## In2Al3P5 (I-4m2), Sn substituting for P (next to 4 In), 1 in 25
GGA-PBEsol results
substitutional energy: 2.1 eV

## Ba₂NH (barium hydride nitride) (P-3m1), S on the N site, sublattice concentration 1/9
GGA-PBEsol results
substitutional energy: -1.4 eV